First-principles data

Crystal, Method, Remark, E_act vs. separately adsorbed reactants [eV]
surface reaction CH3CCHC(CH2)O* + O* ⟶ CH3CCHC(CH)O* + OH* on the Mo(321) slab, RPBE//rev-vdW-DF2, -, 1.70
surface reaction CH3C(CH)CC(CH2)CH3* + O* ⟶ CH3C(CH)CC(CH)CH3* + OH* on the Ru(10-11) slab, optB88-vdW//rev-vdW-DF2, the same calculation in rev-vdW-DF2 missed its lab check, 1.39
surface reaction Rh(CH2CHCH2)(CO)2* + O* ⟶ Rh(CH2CHCH2)(CO)* + CO2* on the Rh(211) slab, optB88-vdW//rev-vdW-DF2, "the same calculation in rev-vdW-DF2 missed its lab check; the saddle is only one stage's, and another may be higher; DFT didn't follow the whole path", 1.47
surface reaction Ir(CH2CHCH2)2* + H* ⟶ Ir(CH2CHCH2)* + CH3CHCH2* on the Ir(211) slab, rev-vdW-DF2, this method missed its lab check, 1.15